PET-MAD-S 1.6 (machine-learned potential) run on Nb-Rh-Hg compound NbRh2Hg [Fmmm] finished: average volume per atom = 16.0 Å3/atom
r²SCAN run on wurtzite zinc sulphide, shear strain of +4.5% between the [0001] and [11-20] directions finished: calculated band-gap energy = 2.72 eV; vs measured: unstrained ZnS (2H, P63mc): band gap = 3.91 eV (2 K, gap at Gamma)
HSE06 run on Ni3Sn-type La3Al [P63/mmc] finished: E_f = -0.26 eV/atom
LDA run on InAl5As6 [C222] (remark: doubtful) finished: m_e* = 0.38 m₀
PBEsol run on silver aluminum fluoride (Ag5AlF8) [C2/m] finished: average volume per atom = 14.7 Å3/atom
PBEsol run on Ta2VB4 [Immm] (remark: without LO-TO splitting) finished: ω_max(Γ) = 935 cm^-1
SevenNet-l3i5 (machine-learned potential) run on MnGa2S2Se2 [P1] finished: average volume per atom = 24.1 Å3/atom
HSE06 run on palladium aluminum gallium telluride (Pd2AlGaTe8) [P-1] (remark: doubtful: it includes the strain energy of another functional's geometry) finished: E_f = -0.31 eV/atom
PBEsol run on Pd5SiAs [P4/mmm] finished: average volume per atom = 14.9 Å3/atom
PBEsol run on zirconium tantalum molybdenum boride (ZrTa2MoB4) [Pmm2] finished: frequency of the lowest Γ-point optical mode (negative values denote imaginary frequencies) = 125.8 cm^-1, λ_ep = 0.236, electron mean free path (EMFP) at room temperature = 13.06 nm
PBEsol run on sodium lithium beryllium sulfide (Na3LiBe2S4) [Cm] finished: average volume per atom = 17.3 Å3/atom
LDA run on Ga2S2Te [Cc], [100] axis strained uniaxially by -1.5% finished: E_strain = 1.129 meV/atom, applied uniaxial stress (σ > 0 for tension) = -1.006 GPa
PBEsol run on SrPdTe [F-43m], on the lattice of CaPdTe (remark: without LO-TO splitting) finished: ω_max(Γ) = 175 cm^-1
MACE-MPA-0 (machine-learned potential) run on In3BN2P2 [P3m1] (remark: without LO-TO splitting) finished: ω_max(Γ) = 715 cm^-1
PBEsol run on Cr-Ir compound CrIr3 [Pm-3m], ε_biax = -0.75% in the (110) plane finished: magnetic moment = 0.30 μB/atom
PBEsol run on Mg4HgS2Se3 [R3m], shear strain of +2.4% between the [11-20] and [0001] directions (remark: without LO-TO splitting) finished: ω_max(Γ) = 376 cm^-1
PET-OMAD-S (machine-learned potential) run on Ge13C [I-4m2], ε_biax = +1% in the (001) plane (remark: without LO-TO splitting) finished: ω_max(Γ) = 460 cm^-1
r²SCAN run on Fe-Rh-In compound FeRh2In [R-3m], ε_biax = -1% in the (0001) plane (remark: not the ground state) finished: density of electronic states g(E) within roughly 0.4 eV on either side of the Fermi level = 0.581 states/eV per atom, highest Gamma-point phonon wavenumber of the calculated cell = 223.2 cm^-1, largest on-site spin moment = 3.538 μB, E_strain = 3.185 meV/atom, ⟨σ_∥⟩ (tension positive) = -3.399 GPa
GAM run on Sc2InAl3N6 [P-3m1], +0.8% biaxial strain in the (0001) plane finished: calculated band-gap energy = 1.12 eV
r²SCAN run on zinc(II) oxide (ZnO) [P63mc], ε_biax = +1% in the (11-20) plane finished: calculated band-gap energy = 1.10 eV; vs measured: unstrained ZnO (phase not stated): band gap = 3.2 eV (near room temperature)
PBEsol run on InAlB2N4 [Pmm2] (remark: without LO-TO splitting) finished: ω_max(Γ) = 898 cm^-1
SCAN+rVV10 run on Ag4TeSe [P4mm] finished: m_e* = 0.19 m₀
PET-OMat-S (machine-learned potential) run on YCo2Si2 [I4/mmm] finished: frequency of the lowest Γ-point optical mode (negative values denote imaginary frequencies) = 172.7 cm^-1
PET-OMAD-S (machine-learned potential) run on TiSi4C5 [I-4] finished: E_f = -0.15 eV/atom